| Crystal | Symmetry | Case | Theory | Result | measured |
|---|---|---|---|---|---|
| C2H7N3Se2 | P-1 | - | rVV10 | G_Hill 10.36 GPa; polycrystalline Young's modulus (Hill) 26.79 GPa; polycrystalline Poisson's ratio ν (Hill average) 0.292 | - |
| Cl1 I5 K2 Na4 | C2/m | - | SevenNet-l3i5 (machine-learned potential) | G_Hill 5.63 GPa; polycrystalline Young's modulus (Hill) 14.79 GPa; polycrystalline Poisson's ratio ν (Hill average) 0.312; aggregate compressional wave velocity V_P 2.550 km/s; shear sound speed (polycrystalline) 1.332 km/s; Debye characteristic temperature from elastic data 133.6 K | - |
| L12 SnNi3 | - | - | SevenNet-0 (machine-learned potential) | G_Hill 53.17 GPa; polycrystalline Young's modulus (Hill) 144.6 GPa; elastic constant C11 226.6 GPa; elastic constant C12 145.2 GPa; elastic constant C44 63.59 GPa; polycrystalline Poisson's ratio ν (Hill average) 0.360 | - |
| MoFeIrPb | R3m | - | PET-OMat-S (machine-learned potential) | G_Hill 52.12 GPa; polycrystalline Young's modulus (Hill) 142.0 GPa; elastic constant C11 256.3 GPa; elastic constant C12 136.2 GPa; elastic constant C13 121.0 GPa; elastic constant C33 273.5 GPa | - |
| PbGeSi3 | C2/m | - | MACE-MPA-0 (machine-learned potential) | G_Hill 24.36 GPa; polycrystalline Young's modulus (Hill) 64.49 GPa; polycrystalline Poisson's ratio ν (Hill average) 0.324; aggregate compressional wave velocity V_P 4.346 km/s; shear sound speed (polycrystalline) 2.219 km/s; Debye characteristic temperature from elastic data 255.1 K | - |
| Co5 Pt4 | I4/mmm | - | EAM (force field) | G_Hill 62.91 GPa; polycrystalline Young's modulus (Hill) 172.4 GPa; elastic constant C11 323.2 GPa; elastic constant C12 134.9 GPa; elastic constant C13 197.0 GPa; elastic constant C33 286.3 GPa | - |
| Al2 Rh2 Sn1 | P-3m1 | same cell size and shape as Rh2In2Sn | PET-OMAD-S (machine-learned potential) | G_Hill 36.21 GPa; polycrystalline Young's modulus (Hill) 94.23 GPa; elastic constant C11 134.9 GPa; elastic constant C12 57.17 GPa; elastic constant C13 59.00 GPa; elastic constant C33 98.48 GPa | - |
| cadmium sulfide (CdS) | P42/mnm | - | DFT-PBEsol | G_Hill 10.46 GPa; polycrystalline Young's modulus (Hill) 29.53 GPa; elastic constant C11 58.12 GPa; elastic constant C12 52.02 GPa; elastic constant C13 49.72 GPa | CdS (P63mc): Young's modulus 45 GPa; CdS (hexagonal, P63mc): shear modulus 15 GPa (polycrystal, 293 K) |